{"compound": "A15 Nb3Pt", "space_group": "#223", "system": "Ta atom occupying a Pt lattice site, on 1 of 8 sublattice sites", "method": "r²SCAN", "density of states within about 0.4 eV of the Fermi level [states/eV per atom]": 0.943}
{"compound": "karelianite (divanadium trioxide)", "system": "(10-11) surface, t_film = 4.0 Å", "method": "PBEsol+DMFT", "largest lasting moment of a d shell in the paramagnet [μB]": 1.472, "largest instantaneous moment of a d shell [μB]": 1.979}
{"compound": "cubic Fe3Ge", "space_group": "#221", "system": "Ni atom occupying a Fe lattice site, on 1 of 24 sublattice sites", "method": "optPBE-vdW", "density of states within about 0.4 eV of the Fermi level [states/eV per atom]": 0.914, "spin polarisation near the Fermi level [%]": -47.27, "net spin moment of the cell [μB]": 48.9, "largest spin moment on one atom [μB]": 2.220}
{"compound": "tetragonal InMgPd14", "space_group": "#123", "system": "neutral In-on-Pd antisite defect (site 4 of 5), 32-atom simulation cell", "method": "v2-sregTM", "density of states within about 0.4 eV of the Fermi level [states/eV per atom]": 1.068}
{"compound": "NdNi2P2", "space_group": "I4/mmm", "system": "(100) surface, 3.9 Å film", "method": "PBEsol+U+SOC", "density of states within about 0.2 eV of the Fermi level [states/eV per atom]": 0.617, "largest spin moment on one atom [μB]": 2.932, "largest orbital moment on one atom, in size [μB]": 1.398}
{"compound": "hexagonal As3Ca2Pd6", "space_group": "#189", "method": "r²SCAN", "formation energy [eV per atom]": -0.8}
{"compound": "triclinic Ag4S6SeTe", "space_group": "#1", "method": "GGA-PBEsol", "formation energy [eV per atom]": 0.0}
{"compound": "orthorhombic Ge6MoVW", "space_group": "#42", "method": "PET-OMat-S (machine-learned potential)", "volume [Å³ per atom]": 15}
{"compound": "hexagonal Ca5Ir3S12", "space_group": "#189", "method": "GGA-PBEsol", "elastic Debye temperature [K]": 257.6}
{"compound": "Ga2AlP3", "space_group": "P3m1", "method": "PBE0", "calculated widest gap near the Fermi level [eV]": 2.890, "calculated gap between filled and empty levels [eV]": 2.890}
{"compound": "hexagonal CMgTi2", "space_group": "#194", "method": "GGA-PBEsol", "density of states within about 0.4 eV of the Fermi level [states/eV per atom]": 0.760}
{"compound": "Y3Te2Se", "space_group": "I4/mmm", "system": "(110) surface, 5.9 Å film", "method": "r²SCAN+SOC", "remark": "doubtful: it includes the strain energy of another functional's geometry", "surface energy [J/m²]": 0.3}
{"compound": "TaWRu2Co4", "space_group": "P4mm", "method": "rMS-RPBEl", "density of states within about 0.4 eV of the Fermi level [states/eV per atom]": 0.728}
{"compound": "TaW3S2Se6", "space_group": "Pmm2", "system": "Br substituting for Se (site 1 of 3), 1 in 12", "method": "optB88-vdW", "remark": "doubtful: it includes the strain energy of another functional's geometry", "substitution energy [eV]": 0.5}
{"compound": "Cu2LaMg", "system": "(10-10) surface slab, approximately 8 Å thick, with Au on the outermost Cu sites", "method": "GGA-PBEsol", "work function [eV]": 3.4}
{"compound": "tetragonal CoIr3Pt4Si4", "space_group": "#121", "method": "SOGGA11", "volume [Å³ per atom]": 15}
{"compound": "monoclinic AlGa5N5P", "space_group": "#8", "method": "MACE-MPA-0 (machine-learned potential)", "bulk modulus [GPa]": 118}
{"compound": "(100) tetragonal AuCu2Zn surface", "space_group": "#119", "system": "t_film = 9.4 Å", "method": "OFR2", "calculated band gap [eV]": 0.0}
{"compound": "Ti2NbPd8", "space_group": "C2/m", "system": "(100) surface, 13.2 Å film", "method": "r²SCAN", "surface energy [J/m²]": 2.1}
{"compound": "hexagonal Al2PZr6", "space_group": "#189", "system": "neutral vacancy on the Zr sublattice (11-fold site), 27-atom simulation cell", "method": "r²SCAN+D3(BJ)", "density of states within about 0.4 eV of the Fermi level [states/eV per atom]": 0.836}
{"compound": "rhombohedral La2O6SrZr", "space_group": "#146", "system": "neutral vacancy on the La sublattice (site 1 of 2), 70-atom simulation cell", "method": "RS-DDH", "calculated gap between filled and empty levels [eV]": 3.202, "net spin moment of the cell [μB]": 3, "largest spin moment on one atom [μB]": 0.624}
{"compound": "(100) orthorhombic GeNbNi surface", "space_group": "#62", "system": "t_film = 6.2 Å", "method": "LDA", "remark": "doubtful: it includes the strain energy of another functional's geometry", "surface energy [J/m²]": 3.1}
{"compound": "MgPd2Ag6", "space_group": "C2/m", "method": "r²SCAN", "density of states within about 0.2 eV of the Fermi level [states/eV per atom]": 0.267}
{"compound": "tetragonal O5Rb4Rh", "space_group": "#79", "system": "Cl atom occupying an O lattice site (site 1 of 2), on 1 of 15 sublattice sites", "method": "DD-r²SCANH", "calculated gap between filled and empty levels [eV]": 1.329, "net spin moment of the cell [μB]": 8, "largest spin moment on one atom [μB]": 1.360}